Simulation summary

* bare Mo(110), reaction MoCl5 → MoCl4* + Cl* at a full inhibitor layer of FC6H4NH2 (bound by FC6H4NH2 → C6H5NF* + ½ H2; 2.6 per nm²), 1.54 nm² cell, gas at 10 Pa: transition-state theory on optB88-vdW//r2SCAN+rVV10 (remark: not checked against measurements; from a constrained structure, not a true saddle; other bonds change too; the inhibitors move aside, over an unknown barrier; with estimated vibrations) common logarithm of the rate coefficient for the reverse process (per second) at 400 °C 10.1